Simulation summary

At the DD-PBE0 on HSE06 geometries level, an Ag_{Zn}-Li_{i} pair in wurtzite ZnO (P63mc, #186) (charge +1, spin 1/2, about Cs symmetry, nucleus: Zn with 4 O at 1.94 to 2.03 Å, 2.79 Å from the atom with the most spin) shows a quadrupole coupling constant of ⁶⁷Zn of 11.5 MHz and a net spin within the atom's Voronoi cell of 0.009 electrons.